Within HSE06@PBE, a (001)-oriented slab of zirconium oxide (about 14 Å thick) is found to have a computed VBM–CBM gap of 5.04 eV. Within DFT-r2SCAN, Si substituting for Al (Si_Al) (10-fold site) in CaCoAuAl₉ [P6̄m2] (1 in 18) is found to have a mean density of states in a window of roughly ±0.4 eV centred on EF of 0.369 states/eV per atom. A neutral B antisite on the As site (B_As) (site 2 of 2) in B₅N₃As₂ [R3m] (40-atom cell, from the pure elements) was studied in rSCAN (remark: doubtful: it includes the strain energy of another functional's geometry), where its defect formation enthalpy ΔHf equals -2.79 eV. KMo₂AgC₂ [P6̄m2] was studied in DFT-PBEsol, where its bulk modulus B0 equals 112 GPa. A neutral Al antisite on the As site (Al_As) (next to 2 Al and 2 Ga) in ordered Ga₀.₅Al₀.₅P₀.₂₅As₀.₇₅ [P4̄m2] (under +0.5% of biaxial strain in the (001) plane (on the ordered crystal's own axes), 32-atom cell, from the pure elements) was studied in r2SCAN+D3(BJ) (remark: doubtful: it includes the strain energy of another functional's geometry), where its defect formation enthalpy ΔHf equals 3.46 eV. Within DFT-r2SCAN, the (100) surface of ordered Ge₀.₅Si₀.₅O₂ [P2₁] (4.3 Å film) is found to have a valence band maximum below the vacuum level of 8.74 eV. The (110) surface of WGeSi [I4mm] (9.2 Å film) was studied in PET-MAD-S 1.6 (machine-learned potential), where its γ_surf equals 1.76 J/m2. The (100) surface of Si3C2Ge [I-4m2] (9.8 Å film) was studied in PBE+D3(BJ), where its mean density of states in a window of roughly ±0.2 eV centred on EF equals 0.128 states/eV per atom. PtPd₃Ni₂Si₃ [Amm2] was studied in DFT-r2SCAN, where its cell volume per atom equals 13.2 Å^3/atom. The (111) surface of dipotassium hexachlorotungstate [Fm3̄m] (5.8 Å film) was studied in PET-OMat-S (machine-learned potential), where its γ_surf equals 0.04 J/m2. Within PBE0@PBE, the (112̄0) surface of CaGaGeH [P3m1] (10.4 Å film) is found to have a valence band maximum below the vacuum level of 4.60 eV. Within DFT-PBE, Ga substituting for Si (Ga_Si) in β-cristobalite silicon dioxide [I4̄2d] (under +1% of biaxial strain in the (001) plane, 1 in 8) is found to have a ΔE_sub of 5.78 eV. Cu substituting for Ni (Cu_Ni) in FeNiB₂ [I4̄m2] (25% Cu) was studied in DFT-PBEsol, where its a-axis lattice constant equals 2.937 Å, its cell length c equals 14.55 Å, its average distance from the dopant site to its 7 nearest neighbors equals 2.234 Å and its relative change in mean atomic volume equals 0.849 %. The (112̄0) surface of ordered AlP₀.₇₅Sb₀.₂₅ [R3m] (9.9 Å film) was studied in DFT-r2SCAN, where its E_vac − E_CBM equals 4.61 eV. Within DFT-PBEsol, a (111)-oriented slab of chromium metal (about 7 Å thick, with Mo for the outermost Cr) is found to have a work function Φ of 3.70 eV. Within MACE-MPA-0+D3(BJ) (machine-learned potential), a neutral Bi interstitial in Bi2BrI5 [Cm] (24-atom cell, from the pure elements) is found to have a defect formation enthalpy ΔHf of 1.09 eV. Within DFT-PBE, the (100) surface of RbTlO [P4/nmm] (7.6 Å film) is found to have a computed VBM–CBM gap of 0.76 eV. Within DFT-PBE, the (112̄0) surface of AuSbTe₂ [R3m] (6.2 Å film) is found to have a work function Φ of 4.68 eV. Within MACE-MPA-0 (machine-learned potential), ordered NdAl₀.₅Ga₀.₅O₃ [R3̄] is found to have a cell volume per atom of 11.3 Å^3/atom. Within DFT-PBEsol, a neutral Cu interstitial defect (Cuᵢ) in wurtzite boron monophosphide (36-atom cell, B-rich) (remark: doubtful: it includes the strain energy of another functional's geometry) is found to have a defect formation enthalpy ΔHf of 4.73 eV. The neutral Te vacancy (V_Te) (site 4 of 6) in Hg₂ZnTe₃ [P1] (24-atom cell) was studied in DFT-r2SCAN, where its average outward displacement of the defect's nearest neighbors equals -0.460 Å and its maximum atomic displacement in the host lattice equals 3.211 Å. A two-dimensional structure of CdPSe₃ [R3̄] (2 layers) was studied in rev-vdW-DF2, where its valence band maximum below the vacuum level equals 5.84 eV. The (100) surface of OsSbSe [P2₁/c] (11.7 Å film) was studied in DFT-PBEsol, where its mean nearest-neighbour (NN) spacing equals 2.474 Å, its extent of the slab's atomic coordinates along the surface normal equals 9.856 Å and its smallest interatomic separation equals 2.367 Å. Within DFT-PBE, Pt substituting for Ru (Pt_Ru) in MgRuSn₄ [I4/mcm] (1 in 4) (remark: doubtful) is found to have a mean density of states in a window of roughly ±0.4 eV centred on EF of 0.365 states/eV per atom.